First-principles data

Task: estimate the GAM result for Al3 Ti5 (I4/mcm) (at the lattice parameters of Zr5Al3).
Answer: total magnetic moment per atom 0.30 μ_B/atom

Task: estimate the rSCAN result for Cr1 Ir1 Ti1 Zn1 (F-43m).
Answer: total magnetic moment per atom 0.75 μ_B/atom

Task: estimate the DFT (PBEsol) result for Ge1 Mn1 Zr1 (P-62m) (up-up-down magnetic order).
Answer: total magnetic moment per atom 0.24 μ_B/atom

Q: What does MN15-L give for BaNiO3 (Pm-3m)?
A: The total magnetic moment per atom is 0.29 μ_B/atom.

Task: estimate the DFT (PBEsol) result for Hf1 Mn2 Ta1 (I41/amd).
Answer: total magnetic moment per atom 0.10 μ_B/atom

Task: estimate the HISS result for Br6 Cs1 K1 U1 (F-43m).
Answer: total magnetic moment per atom 0.22 μ_B/atom

Q: What does DFT (PBEsol) give for Fe1 Mn2 Ni9 (P-3m1)?
A: The total magnetic moment per atom is 1.20 μ_B/atom.

Q: What does DFT (PBEsol) give for As2 Ca1 Fe1 O6 (R3)?
A: The total magnetic moment per atom is 0.40 μ_B/atom.

Q: What does r2SCAN meta-GGA give for Ni2 Np1 Si2 (I4/mmm) (remark: not the ground state)?
A: The total magnetic moment per atom is 0.79 μ_B/atom.

Q: What does WC give for FeCuC5N6O (I4mm) (+1.6% biaxial strain in the (110) plane, other dimensions held)?
A: The total magnetic moment per atom is 0.07 μ_B/atom.

Task: estimate the DFT (PBEsol) result for Na2ScFeO4 (P2/m).
Answer: total magnetic moment per atom 0.62 μ_B/atom

When FeSi0.5Ge0.5 (alloy, P213) is measured, the saturation moment per atom is 0.1 μB (polycrystal, spontaneous moment).
Task: estimate the AM05 result for Fe2 Ge1 Si1 (P21).
Answer: total magnetic moment per atom 0.46 μ_B/atom